Compound & Space group & Functional & Mean Bader basin volume (Cs) [Å³] & Mean Bader basin volume (Tl) [Å³] & Mean Bader basin volume (S) [Å³] & Mean Bader basin volume (F) [Å³] \\
\hline
CsTl$_2$SF & #11 & r2SCAN+rVV10 & 36.5 & 33.6 & 29.8 & 17.2 \\